formula & space group & method & energy of formation [eV per atom] \\
\hline
Ga$_{3}$Al & Cm & r2SCAN & 0.02 \\